Computed values

- C10H8N2O2S (P-1, No. 2): PBEsol+D3(BJ) (remark: doubtful) effective mass of electrons 4.67 m_0